(0001) face of low quartz (SiO2), initially adsorbate-free and closed by Si–O–Si linkages, with HF adsorbed to an areal density of 1.4 nm⁻², 1.44 nm² cell by r2SCAN+rVV10 (remark: a rebuilt layer, which a real surface needn't reach; from a provisional projection) → mean F-Si ICOHP for added fluorine bonded to 1 Si -9.27 eV, average F–Si ICOBI of added F atoms coordinated to 1 Si 0.70
β-Si3N4(0001) terminated with 6.0 NH2 and 6.0 NH per nm², at an adsorbed HF coverage of 2.7 per nm², 1.50 nm² cell by r2SCAN+rVV10 (remark: from a provisional projection) → mean F-Si ICOHP for added fluorine bonded to 1 Si -8.46 eV, average F–Si ICOBI of added F atoms coordinated to 1 Si 0.61
Si0.5Ge0.5(100)-(2×1), with one H on each dimer atom, after adsorbing 0.8 HF per nm², 1.23 nm² cell by r2SCAN+rVV10 (remark: a rebuilt layer, which a real surface needn't reach; from a provisional projection; one random arrangement of the alloy) → mean F-Si ICOHP for added fluorine bonded to 1 Si -7.80 eV, average F–Si ICOBI of added F atoms coordinated to 1 Si 0.64